Calculated properties

When Hf(NEt2)4 adsorbed on bare W(110) (coverage 0.67 per nm², intact) is calculated with rev-vdW-DF2 (remark: the same calculation in r2SCAN+rVV10 missed its lab check), the adsorbate binding energy E$_{b}$ (more negative = stronger binding) is -2.61 eV.
We ran RPBE//rev-vdW-DF2 on SiHCl$_{3}$/δ-Ni$_{2}$Si(100) (Ni-terminated, axes b < a < c) (remark: the same calculation in rev-vdW-DF2 missed its lab check; some starts fell apart, so it may be short-lived) and found that its adsorption energy ΔE$_{ads}$ (exothermic negative) is -0.62 eV and its formation energy relative to HCl(g), SiH$_{4}$(g) and H$_{2}$(g) is -2.76 eV.
When SiMe3F adsorbed on amorphous Al2O3 with 7.2 OH per nm² (coverage 0.90 per nm², intact) is calculated with HSE06-D3//r2SCAN+rVV10 (remark: not checked against measurements; one small patch, and a learned potential made the glass; the surface is metastable, as it has a lower form), the adsorbate binding energy E$_{b}$ (more negative = stronger binding) is -0.85 eV.
We ran r2SCAN+rVV10 on PH$_{3}$ adsorbed on TiN(111) terminated by a NH monolayer that continues the N sublattice (coverage 1.08 per nm², intact) (remark: not checked against measurements; an idealized termination) and found that its adsorbate binding energy E$_{b}$ (more negative = stronger binding) is -0.21 eV.
We ran r2SCAN+rVV10 on B$_{2}$H$_{6}$ on Mo(110) precovered with 0.5 ML O in threefold hollow sites, (2×1) cell (coverage 0.89 per nm², intact) (remark: not checked against measurements; at best metastable, as a reacted form is lower in r2SCAN+rVV10) and found that its adsorbate binding energy E$_{b}$ (more negative = stronger binding) is -0.46 eV.
We ran rev-vdW-DF2//r2SCAN+rVV10 on B2H6 adsorbed on hydroxylated wurtzite ZnO(10-10), with 3.0 terminal OH, 3.0 bridging OH and 3.0 H2O per nm² (coverage 0.75 per nm², intact) (remark: not checked against measurements; at best metastable, as a reacted form is lower in r2SCAN+rVV10) and found that its adsorbate binding energy E$_{b}$ (more negative = stronger binding) is -0.28 eV.
We ran r2SCAN+rVV10//rev-vdW-DF2 on Ru(Me-amd)2(CO)2 adsorbed on Ru(10-11) (Me-amd: N,N'-dimethylacetamidinate) (remark: the same calculation in rev-vdW-DF2 missed its lab check; some starts fell apart, so it may be short-lived) and found that its adsorption energy ΔE$_{ads}$ (exothermic negative) is -6.16 eV and its ΔE$_{f}$ (vs. Ru(s), CH$_{4}$(g), NH$_{3}$(g), H$_{2}$O(g), H$_{2}$(g)) is 8.76 eV.
When ZnEt2 adsorbed on chlorinated monoclinic HfO2(-111), with 2.3 terminal Cl and 6.9 bridging Cl per nm² (coverage 0.76 per nm², intact) is calculated with r2SCAN+rVV10 (remark: not checked against measurements), the adsorbate binding energy E$_{b}$ (more negative = stronger binding) is -0.55 eV.